| Crystal | Space group | Theory | E − E(Immm) [meV/atom] |
|---|---|---|---|
| LaO2 | C2/m | optB88-vdW | -85.58 |